Calculated properties

Al(C2H5)2F* → Al(C2H5)F* + C2H5* on Al-terminated RuAl(100) by r2SCAN+rVV10//rev-vdW-DF2 (remark: the same calculation in rev-vdW-DF2 missed its lab check) → activation barrier from the adsorbed reactant 1.21 eV, energy of the transition state relative to the gas-phase reactant -1.15 eV
surface reaction I2(ads) → 2 I(ads) on Si-terminated IrSi(011) (lattice constants b < a < c) by rev-vdW-DF2 (remark: this method missed its lab check; the saddle is mainly another motion than the bond's breaking) → activation barrier from the adsorbed reactant 0.02 eV, energy of the transition state relative to the gas-phase reactant -1.11 eV
loss of one H atom from adsorbed CH2C(CH)CH2 to the surface, forming CH2C(C)CH2* and H*, on Si-terminated MoSi2(112) in the tetragonal phase by rev-vdW-DF2 (remark: this method missed its lab check) → activation barrier from the adsorbed reactant 1.25 eV
reaction TaH3(Cp)* → TaH3* + (Cp)* on Si-terminated TaSi2(10-12) by rev-vdW-DF2 (remark: this method missed its lab check; the surface itself rearranges; a much lower path may exist; DFT didn't follow the whole path) → activation barrier from the adsorbed reactant 2.50 eV
reaction N2H4* → 2 NH2* on Ru(0001) precovered with 0.6 cymene per nm², 1.59 nm² cell, cymene: p-cymene by rev-vdW-DF2 (remark: this method missed its lab check on clean surfaces' barriers) → activation barrier from the adsorbed reactant 0.31 eV, reverse activation barrier from the separately adsorbed products 2.10 eV
the reaction BH2N(CH3)2* → BHN(CH3)2* + H* on W(110) by r2SCAN+rVV10//rev-vdW-DF2 (remark: the same calculation in rev-vdW-DF2 missed its lab check) → activation barrier from the adsorbed reactant 0.43 eV, energy of the transition state relative to the gas-phase reactant -2.70 eV
dissociation of adsorbed CpH into adsorbed Cp and H on the Si-terminated CoSi2(111) surface by r2SCAN+rVV10//rev-vdW-DF2 (remark: the same calculation in rev-vdW-DF2 missed its lab check) → activation barrier from the adsorbed reactant 1.16 eV, energy of the transition state relative to the gas-phase reactant -0.24 eV
elementary step CH2CHCO* + * → CHCHCO* + H* on Rh(111) by r2SCAN+rVV10//rev-vdW-DF2 (remark: the same calculation in rev-vdW-DF2 missed its lab check; the slab's lower magnetic state isn't used) → activation barrier from the adsorbed reactant 0.46 eV
elementary step SiBrCl2* → SiCl2* + Br* over the silicon-terminated (021) facet of C49-phase TiSi2 (axis convention a < c < b) by optB88-vdW//rev-vdW-DF2 (remark: the same calculation in rev-vdW-DF2 missed its lab check) → activation barrier from the adsorbed reactant 0.52 eV
reaction Hdmap* → dmap* + H* on Ni(111), Hdmap: 1-dimethylamino-2-propanol, dmap: 1-dimethylamino-2-propoxide by optB88-vdW//rev-vdW-DF2 (remark: the same calculation in rev-vdW-DF2 missed its lab check) → activation barrier from the adsorbed reactant 0.70 eV, energy of the transition state relative to the gas-phase reactant -0.55 eV
loss of one F atom from adsorbed SiClF2 to the surface, forming SiClF* and F*, on Si-terminated WSi2(112) in the tetragonal phase by RPBE//rev-vdW-DF2 (remark: the surface itself rearranges) → activation barrier from the adsorbed reactant 0.65 eV
the reaction Ta(HN(CH3)2)(NH)* → Ta(NH)* + HN(CH3)2* on N-terminated ε-TaN(10-11) by optB88-vdW//rev-vdW-DF2 (remark: the same calculation in rev-vdW-DF2 missed its lab check; the barrier may be too low, as DFT didn't follow the whole path; the barrier may be far too high, as the path may not begin at the reactant's lowest pose) → activation barrier from the adsorbed reactant 1.16 eV
elementary step CH3C(CH2)N* + * → CH3C(CH)N* + H* on Co(0001) by rev-vdW-DF2 (remark: this method missed its lab check) → activation barrier from the adsorbed reactant 0.48 eV
elementary step CF3C(O)CCOH* + * → CF3C(O)CCO* + H* on Ir(211) by r2SCAN+rVV10//rev-vdW-DF2 (remark: the same calculation in rev-vdW-DF2 missed its lab check) → activation barrier from the adsorbed reactant 0.87 eV, energy of the transition state relative to the gas-phase reactant -4.10 eV
formation of Mo(NH)* and H2O* from Mo(H2O)(NH)* on the Mo/N-terminated (001) facet of β-phase Mo2N by optB88-vdW//rev-vdW-DF2 (remark: the same calculation in rev-vdW-DF2 missed its lab check) → activation barrier from the adsorbed reactant 0.52 eV
the reaction Pt(cod)* → Pt(cyclo[CH2CH2CHCHCH2CHCHCH])* + H* on Si-terminated PtSi(011) (axes b < a < c), cod: 1,5-cyclooctadiene by rev-vdW-DF2 (remark: this method missed its lab check) → activation barrier from the adsorbed reactant 1.13 eV